DFT results

## α-NiS (space group P63/mmc)
MS2 results
formation energy: -0.47 eV/atom
experimental value: formation enthalpy = -92.8 kJ/mol (NiAs type, 298 K)